Formula  Space group  System  experiment  Functional  Remark  Result
Cu2InAlO4  P-3m1  (10-10) surface, 13.3 Å film  -  hybrid DFT (HSE06)  -  electron affinity 3.98 eV
Ga₈Se₅TeS₂  -  2D sheet  -  PBEsol+D3(BJ)  doubtful: it includes the strain energy of another functional's geometry  energy of mixing from Ga8Se5S3 and Ga8Se5Te3 as such sheets 4.406 meV/atom
gallium arsenide(110) surface  -  6.0 Å thick film  bulk GaAs (F-43m): band gap = 1.43 eV (bulk)  hybrid DFT (HSE06)  -  calculated band gap 0.79 eV
ordered AuBr₀.₅I₀.₅  Amm2  -  -  PBE+D3(BJ)  -  lattice constant a 3.820 Å; lattice constant b 6.984 Å; lattice constant c 8.367 Å
ordered Sc₀.₅Al₀.₅N  P3m1  -  -  DFT-PBE  -  volume 12.5 Å³/atom
β-copper iodide  P6₃mc  -  a = 4.31 Å (hP4)  DFT-PBEsol  -  lattice constant a 4.192 Å; lattice constant c 6.905 Å
ordered Ge₁.₅Si₁.₅N₄  Cc  O_N center (site 5 of 8), substitution level 1/16  -  DFT-PBEsol  -  substitution energy -0.16 eV
GaBiO₃  R3c  neutral Bi_Ga center, 30-atom supercell, referenced to the pure elements  -  MACE-MPA-0 (machine-learned potential)  -  defect formation energy 3.32 eV
Tl2BiAsCl8  Immm  -  -  SevenNet-l3i5 (machine-learned potential)  -  energy of formation -0.90 eV/atom
Y2CSe  -  (11-20) film, about 7 Å thick (on the ordered crystal's own axes), with Te for the outermost Se  -  DFT-PBEsol  -  ionization energy 3.66 eV
wolframite-type scandium tantalate  -  -  -  HSEsol  -  calculated band gap 5.68 eV
ordered Ta₀.₅Nb₀.₅C  P-6m2  Pb_Ta center (site 1 of 2), substitution level 1/9  -  DFT-PBE  -  density of states within about 0.4 eV of the Fermi level 0.407 states/eV per atom
tungsten disilicide  -  film, in (110) orientation,, thickness t ≈ 9 Å  -  DFT-PBE  -  work function 4.33 eV
ZrSnSe2Te2  Pm  -  -  DFT (r2SCAN)  doubtful: it includes the strain energy of another functional's geometry  energy of formation -0.75 eV/atom
α-quartz germania(0001) surface  P3₂21  9.6 Å thick film  -  optB88-vdW  -  ionization energy 8.48 eV
CoNi2  P-3m1  (0001) surface, 18.0 Å film  -  DFT-PBEsol  -  work function 5.01 eV